Calculated properties

Crystal; Symmetry; Theory; Remark; Result
Co3NiAlGe3; R3, rhombohedral; r2SCAN meta-GGA; metallic, and in good metals electrons carry most of the heat; "B/G 1.96; speed of longitudinal sound waves 6.08 km s⁻¹; S-wave velocity V_S 3.35 km s⁻¹; average elastic wave velocity v_m 3.73 km s⁻¹; θ_D 486 K; κ_min 1.4 W/m·K"
C26H28O2S4; P-1, triclinic; r2SCAN+rVV10; -; "average QTAIM charge of C 0.04 e; average QTAIM charge of H 0.02 e; average QTAIM charge of O -1.18 e; average QTAIM charge of S 0.18 e"
CoAg3Zn4; P4/mmm, tetragonal; r2SCAN meta-GGA; -; density of electronic states at ε_F 0.25 per eV per atom
CaZnPBr; R-3m, rhombohedral; r2SCAN+rVV10; -; "average QTAIM charge of Ca 1.49 e; average QTAIM charge of Zn 0.64 e; average QTAIM charge of P -1.36 e; average QTAIM charge of Br -0.77 e"
Li3Ba2MgBi4; P-4m2, tetragonal; r2SCAN+rVV10; -; "size of the Mg NMR quadrupolar coupling C_Q 0.713 MHz; max. NQR freq. (Mg) 0.214 MHz"
Ba2CaRuO6; Fm-3m, cubic; r2SCAN meta-GGA; -; "ε_2 at 0.5 eV excluding the intraband (Drude) term 1.3; ε_2 at 0.75 eV excluding the intraband (Drude) term 0.17; ε_2 at 1 eV excluding the intraband (Drude) term 0.15; ε_2 at 1.25 eV excluding the intraband (Drude) term 0.47; ε_2 at 1.5 eV excluding the intraband (Drude) term 0.88; ε_2 at 2 eV excluding the intraband (Drude) term 4.3"
LaAu5S4; P-1, triclinic; r2SCAN meta-GGA; -; "electric field gradient V_zz at La -11.9 ×10²¹ V/m²; EFG asymmetry (La) 0.86; size of the La NMR quadrupolar coupling C_Q 59.1 MHz; max. NQR freq. (La) 11.6 MHz"
Sc5Mg4Rh; P4/mmm, tetragonal; r2SCAN meta-GGA; -; "net magnetization 0.023 T; degree of spin polarisation at the Fermi energy 6 %"
RuAgAs; P4/nmm, tetragonal; r2SCAN meta-GGA; -; "reflectance (λ = 450 nm) 42 %; reflectance (λ = 550 nm) 58 %; reflectance (λ = 633 nm) 56 %; reflectance (λ = 650 nm) 55 %"
Cr6MnFe; P4/mmm, tetragonal; r2SCAN meta-GGA; -; "bare conduction-electron plasma energy E_p 2.49 eV; smallest principal Drude plasma energy ħω_p 2.38 eV; lowest volume plasmon energy E_p 15.93 eV; solar-weighted absorptance of an optically thick sample 47 %; visible light transmittance of a 10 nm film 17 %; hyperbolic spectral bandwidth Δ(ħω) 0.00 eV"
Th3Ge2; P4/mbm, tetragonal; r2SCAN meta-GGA; -; compression modulus 87 GPa
Co7NiP4; Pm, monoclinic; r2SCAN meta-GGA; -; mean atomic volume 10.6 Å3/atom
CsAgMnBr4; P2_1/m, monoclinic; r2SCAN+U+rVV10 shifted to the HSE06 gap; -; "direct absorption edge (α = 1 μm⁻¹) 4.29 eV; calculated absorption onset relative to the band gap 0.46 eV; direct absorption edge (α = 10 μm⁻¹) 5.02 eV; direct absorption coefficient at 589 nm 0.00 per μm; ideal solar cell efficiency η (thickness L = 0.5 μm, direct absorption) 0.0 %"
LaYPd4In2; P-6m2; r2SCAN meta-GGA; -; "reflectance dip wavelength 540 nm; reflectance at the dip minimum 31 %"
Ti2MnRu; Fm-3m; r2SCAN meta-GGA; -; density of electronic states at ε_F 0.63 per eV per atom
Pt5CuSi; P4/mmm, tetragonal; r2SCAN meta-GGA; -; "bare plasma frequency ω_pl 5.89 eV; rms Fermi velocity ⟨v_F²⟩^(1/2) 5.19 ×10⁵ m/s; ρλ 8.24 ×10⁻¹⁶ Ω m²; minimum plasma energy ħω_p 5.86 eV; largest principal plasma frequency 5.90 eV; best-axis ρλ 7.52 ×10⁻¹⁶ Ω m²"
Fe3CrV2(PO4)6; P1, triclinic; r2SCAN+U; -; net magnetization 0.055 T
Ba3Au4Ge2; C2/m, monoclinic; r2SCAN meta-GGA; -; "hyperbolic spectral bandwidth Δ(ħω) 0.24 eV; mean imaginary part of the interband dielectric function from 800 to 2500 nm 34"
Ba2GaPuS5; Cmc2_1, orthorhombic; r2SCAN+rVV10; -; formation enthalpy -1.96 eV atom⁻¹
K2CrCl6; Fm-3m, cubic; r2SCAN+U+rVV10; -; "Cr–Cl nearest-neighbor distance 2.29 Å; K–Cl nearest-neighbor distance 3.39 Å"
Sr5Ca2Sn3N2; Cmmm, orthorhombic; r2SCAN meta-GGA; -; density of electronic states at ε_F 0.15 per eV per atom
Y2Au4AlSi3; P-4m2, tetragonal; r2SCAN meta-GGA; -; "L* (CIELAB colour) 76; CIELAB a* (+ red, − green) 0.00; b* value -1; CIE 1976 a,b chroma 1"
BaCaZn17; R3m, rhombohedral; r2SCAN meta-GGA; -; "bare plasma frequency ω_pl 4.02 eV; rms Fermi velocity ⟨v_F²⟩^(1/2) 5.50 ×10⁵ m/s; ρλ 18.3 ×10⁻¹⁶ Ω m²; minimum plasma energy ħω_p 4.01 eV; largest principal plasma frequency 4.03 eV; best-axis ρλ 18.2 ×10⁻¹⁶ Ω m²"
MgAu4Zn2; I4/mmm; r2SCAN meta-GGA; -; "bare conduction-electron plasma energy E_p 7.01 eV; smallest principal Drude plasma energy ħω_p 6.32 eV; quasi-static Q_LSPR (−ε_1/ε_2) at 633 nm 1.3; solar-weighted absorptance of an optically thick sample 21 %; visible light transmittance of a 10 nm film 27 %; hyperbolic spectral bandwidth Δ(ħω) 0.00 eV"